Simulation summary

- MnFe₂AuN (space group P4/mmm): DFT-r2SCAN resistivity times mean free path along worst axis 24.6 ×10⁻¹⁶ Ω m², spin polarisation of current 50 %
- La5Au2O2 (space group Fmmm): r2SCAN+rVV10 resistivity times mean free path along worst axis 72.1 ×10⁻¹⁶ Ω m², spin polarisation of current -19 %
- LaIr₂In₅ (space group Immm): DFT-r2SCAN resistivity times mean free path along worst axis 20.4 ×10⁻¹⁶ Ω m²
- Sr₂AgAs (space group Amm2): r2SCAN+rVV10 resistivity times mean free path along worst axis 631 ×10⁻¹⁶ Ω m²
- Ca₃Pt₂P₃ (space group Cmcm): DFT-r2SCAN resistivity times mean free path along worst axis 178 ×10⁻¹⁶ Ω m²
- YMg₄Co (space group Pmma): DFT-r2SCAN resistivity times mean free path along worst axis 42.4 ×10⁻¹⁶ Ω m², spin polarisation of current 47 %
- Sc₂IrPtGa₄ (space group Amm2): DFT-r2SCAN resistivity times mean free path along worst axis 17.8 ×10⁻¹⁶ Ω m²
- Nb₁₂In₃Sb (space group Pmmm): DFT-r2SCAN resistivity times mean free path along worst axis 13.2 ×10⁻¹⁶ Ω m², spin polarisation of current 1 %
- Ta₂Co₃Ni₂ (space group C2/m): DFT-r2SCAN resistivity times mean free path along worst axis 20.7 ×10⁻¹⁶ Ω m², spin polarisation of current 26 %
- Ta4GaAl (space group P4/mcc): DFT-r2SCAN resistivity times mean free path along worst axis 21.3 ×10⁻¹⁶ Ω m²
- Ca₂Au₂Ge (space group C2/c): DFT-r2SCAN resistivity times mean free path along worst axis 45.6 ×10⁻¹⁶ Ω m²
- Nb2Se2S (space group P21/m): DFT-r2SCAN resistivity times mean free path along worst axis 113 ×10⁻¹⁶ Ω m²
- YbGa₅ (space group I4/mmm): DFT-r2SCAN resistivity times mean free path along worst axis 44.2 ×10⁻¹⁶ Ω m²
- RuBi₄ (space group P4/nbm): r2SCAN+rVV10 resistivity times mean free path along worst axis 26.7 ×10⁻¹⁶ Ω m²
- Y2Pt3ZnAl4 (space group P-4m2): DFT-r2SCAN resistivity times mean free path along worst axis 30.3 ×10⁻¹⁶ Ω m²
- La5Ga2Te (space group I4/mcm): DFT-r2SCAN resistivity times mean free path along worst axis 35.7 ×10⁻¹⁶ Ω m², spin polarisation of current -5 %
- La₆Co₃Ga (space group P2₁/m): DFT-r2SCAN resistivity times mean free path along worst axis 53.0 ×10⁻¹⁶ Ω m²
- Ti₃VMo (space group P2₁/m): DFT-r2SCAN resistivity times mean free path along worst axis 24.2 ×10⁻¹⁶ Ω m²
- TaMo (space group P2₁/m): DFT-r2SCAN resistivity times mean free path along worst axis 12.3 ×10⁻¹⁶ Ω m²
- Pd₂PtP (space group Pnma): DFT-r2SCAN resistivity times mean free path along worst axis 19.9 ×10⁻¹⁶ Ω m²
- La₃Al₂Ge₄ (space group C2/m): DFT-r2SCAN resistivity times mean free path along worst axis 32.8 ×10⁻¹⁶ Ω m²
- La₃RhPt₂In₃ (space group P6̄2m): DFT-r2SCAN resistivity times mean free path along worst axis 19.5 ×10⁻¹⁶ Ω m²
- LaNi10Si2 (space group P4/nmm): DFT-r2SCAN resistivity times mean free path along worst axis 44.4 ×10⁻¹⁶ Ω m²
- YMn2Si2 (space group I4/mmm): DFT-r2SCAN resistivity times mean free path along worst axis 19.9 ×10⁻¹⁶ Ω m²
- Sr3Al2Ge2 (space group Immm): DFT-r2SCAN resistivity times mean free path along worst axis 462 ×10⁻¹⁶ Ω m²
- Ir₃ZnAl₂ (space group P4/mmm): DFT-r2SCAN resistivity times mean free path along worst axis 20.2 ×10⁻¹⁶ Ω m²
- Ni₅Si₃ (space group C2/c): DFT-r2SCAN resistivity times mean free path along worst axis 14.7 ×10⁻¹⁶ Ω m²
- Mn₂NiGaC (space group P4/mmm): DFT-r2SCAN resistivity times mean free path along worst axis 31.2 ×10⁻¹⁶ Ω m²
- Ce₂Re₂Si₂C (space group C2/m): DFT-r2SCAN resistivity times mean free path along worst axis 61.3 ×10⁻¹⁶ Ω m²
- Ru₃Ga₂Al (space group Cmmm): DFT-r2SCAN resistivity times mean free path along worst axis 7.15 ×10⁻¹⁶ Ω m²
- ScHfAu₆ (space group C2/m): DFT-r2SCAN resistivity times mean free path along worst axis 19.6 ×10⁻¹⁶ Ω m²
- SrCaAuGa (space group Amm2): DFT-r2SCAN resistivity times mean free path along worst axis 32.4 ×10⁻¹⁶ Ω m²